Simulation summary

When atomic Cl adsorbed on fluorinated wurtzite ZnO(0001), with 5.6 bridging F per nm² (adsorbate density 0.92 nm^-2) is calculated with r2SCAN+rVV10 (remark: a self-trapped state could be lower; the gap nearly closes, so it's sensitive to the cell and method; the slab has an unscreened polarization field; a bond of the surface opens), the nonlocal dispersion component of E_ads is -0.16 eV, the ΔZPE_ads is 0.03 eV and the top harmonic vibrational wavenumber of the adsorbate is 272 1/cm. When the Cl adatom on β-Si₃N₄(0001) bearing 6.0 OH and 6.0 NH groups per nm² (adsorbate density 0.67 nm^-2) is calculated with r2SCAN+rVV10 (remark: a self-trapped state could be lower; the gap nearly closes, so it's sensitive to the cell and method; the surface is metastable, as it has a lower form), the nonlocal dispersion component of E_ads is -0.13 eV, the ΔZPE_ads is 0.03 eV and the top harmonic vibrational wavenumber of the adsorbate is 150 1/cm. When atomic H adsorbed on fluorinated rutile GeO2(110), with 5.6 terminal F and 5.6 bridging F per nm² (coverage 0.93 per nm²) is calculated with r2SCAN+rVV10 (remark: a self-trapped state could be lower; the gap nearly closes, so it's sensitive to the cell and method), the nonlocal dispersion component of E_ads is -0.01 eV, the ΔZPE_ads is 0.27 eV and the top harmonic vibrational wavenumber of the adsorbate is 2069 1/cm. When O3 adsorbed on bare Ru(0001) (coverage 0.99 per nm², reacted: split into 3 × O (on Ru), 2 O-O bonds opened) is calculated with r2SCAN+rVV10, the nonlocal dispersion component of E_ads is -0.31 eV. When ZnMe2 adsorbed on bare Rh(111) (coverage 1.01 per nm², reacted: split into ZnCH3 (on Rh) and CH3 (on Rh), 1 Zn-C bond opened) is calculated with r2SCAN+rVV10, the nonlocal dispersion component of E_ads is -0.46 eV. When OH precursor or reactant on an unpassivated β-Ga₂O₃(010) surface (molecularly adsorbed at 0.73 per nm²) is calculated with r2SCAN+rVV10 (remark: the gap nearly closes, so it's sensitive to the cell and method; the surface is metastable, as it has a lower form), the nonlocal dispersion component of E_ads is -0.08 eV, the ΔZPE_ads is 0.17 eV and the top harmonic vibrational wavenumber of the adsorbate is 3686 1/cm. When HfCl₄/Cu₂O(111), clean surface (molecularly adsorbed at 0.81 per nm²) is calculated with r2SCAN+rVV10 (remark: partly dissociated, with a bond stretched by over 18%; the gap nearly closes, so it's sensitive to the cell and method; a bond of the surface opens), the nonlocal dispersion component of E_ads is -0.65 eV, the ΔZPE_ads is 0.03 eV and the top harmonic vibrational wavenumber of the adsorbate is 367 1/cm. We ran r2SCAN+rVV10 on HF adsorbed on fluorinated monoclinic HfO2(001), with 7.6 bridging F per nm² (coverage 0.95 per nm², reacted: split into F (on Hf) and H (on O), 1 F-H bond opened) (remark: one of several forms of this termination; the surface is metastable, as it has a lower form) and found that its nonlocal dispersion component of E_ads is -0.11 eV. When F2 adsorbed on Ge(100)-(2×1), with one H on each dimer atom (coverage 0.78 per nm², reacted: split into HF (with H from the surface, unbound) and F (on Ge), 1 F-F bond opened) is calculated with r2SCAN+rVV10, the nonlocal dispersion component of E_ads is -0.10 eV. When Mo(NMe2)4 adsorbed on bare monoclinic WO3(001) (molecularly adsorbed at 0.92 per nm²) is calculated with r2SCAN+rVV10 (remark: the gap nearly closes, so it's sensitive to the cell and method), the nonlocal dispersion component of E_ads is -0.78 eV. We ran r2SCAN+rVV10 on TMGa on the bare NiAl(110) surface (coverage 1.08 per nm², reacted: split into GaC2H6 (on Ni) and CH3 (on Al and Ni), 1 Ga-C bond opened) and found that its nonlocal dispersion component of E_ads is -0.48 eV. When SnI4 adsorbed on bare Cu(111) (coverage 1.14 per nm², reacted: split into SnI2 (on Cu) and 2 × I (on Cu), 2 I-Sn bonds opened) is calculated with r2SCAN+rVV10, the nonlocal dispersion component of E_ads is -1.18 eV. We ran r2SCAN+rVV10 on HCl adsorbed on bare rutile SnO2(110) (coverage 0.78 per nm², reacted: split into Cl (on Sn) and H (on O), 1 Cl-H bond opened) and found that its nonlocal dispersion component of E_ads is -0.19 eV. We ran r2SCAN+rVV10 on SiCl₂ on the bare (101) surface of anatase TiO₂ (molecularly adsorbed at 0.86 per nm²) (remark: the gap nearly closes, so it's sensitive to the cell and method) and found that its nonlocal dispersion component of E_ads is -0.34 eV, its ΔZPE_ads is 0.10 eV and its top harmonic vibrational wavenumber of the adsorbate is 904 1/cm. We ran r2SCAN+rVV10 on the SF₆/cubic TaN(100) adsorption system (bare surface, distorted) (coverage 0.65 per nm², reacted: split into SF2 (on Ta) and 4 × F (on Ta), 4 S-F bonds opened) (remark: the thin slab distorts; the surface is metastable, as it has a lower form) and found that its nonlocal dispersion component of E_ads is -0.42 eV. When F₂ on Si(111) terminated by one H atom per surface Si atom (coverage 0.87 per nm², reacted: split into 2 × F (on Si), 1 F-F bond opened) is calculated with r2SCAN+rVV10, the nonlocal dispersion component of E_ads is -0.10 eV.